Calculated properties

FeMg2CaH8 (No. 164); r2SCAN shifted to the HSE06 gap; photon energy hν at the 1 per micron onset of direct absorption 4.48 eV; computed E_onset − Eg 0.90 eV; photon energy hν at the 10 per micron onset of direct absorption 5.63 eV; direct contribution to the absorption coefficient at 589 nm 0.00 per μm; maximum theoretical PV efficiency for a 0.5-micrometer-thick absorber (direct absorption only) 0.0 %
Cu2NiSc3 (No. 65); r²SCAN; principal EFG component Vzz at the Ni site -0.84 ×10²¹ V/m²; ηQ(Ni) 0.55; Ni quadrupolar coupling magnitude 3.30 MHz; highest nuclear quadrupole resonance frequency of nickel 1.73 MHz; principal EFG component Vzz at the Cu site 0.18 ×10²¹ V/m²; ηQ(Cu) 0.68
CuIr3Ce2 (No. 166); r²SCAN; N(EF) including spin-orbit coupling 1.09 per eV per atom
SCl3AsF6 (No. 19); r2SCAN+rVV10; principal EFG component Vzz at the As site -0.85 ×10²¹ V/m²; ηQ(As) 0.65; As quadrupolar coupling magnitude 6.36 MHz; highest nuclear quadrupole resonance frequency of arsenic 3.39 MHz; principal EFG component Vzz at the S site -17.6 ×10²¹ V/m²; ηQ(S) 0.05